DFT results

The etch step NF3(g) → F (on 1 Mg) + NF2 (on 3 Mg and 1 O) (NF3 breaking its N-F bond) on bare (100)-oriented MgO substrate (periodic slab with a lateral area of 1.41 nm²) was studied in r²SCAN+rVV10, where its F-N distance at the transition state (a bond that the reaction breaks) equals 1.87 Å and its lower bound on the transition state's imaginary frequency equals 226 cm-1.